At the LAK on r2SCAN geometries level, an In atom (bonded to 5 O; to 6 O without the defect; 2.66 Å from the defect) at an O vacancy (charge +2; the missing O was bonded to 4 In; nearest metals In at 2.3 Å, In at 2.3 Å, In at 2.5 Å, In at 2.7 Å and Ga at 3.8 Å) in amorphous In-Ga oxide (In:Ga = 2:1) (remark: such values missed their lab check, which had only other elements; a learned potential made the glass) shows a C_Q(¹¹⁵In) of 391 MHz.